crystal, symmetry, method, ΔHf [eV per atom]
Y2Pt2BiSb, Pm, r2SCAN meta-GGA, -1.3